compound & symmetry & system & method & theoretical smallest direct gap [eV] \\
\hline
GeSi5N8 & Pm & +1% uniaxial strain along [010] & HSE06@PBE & 5.548 \\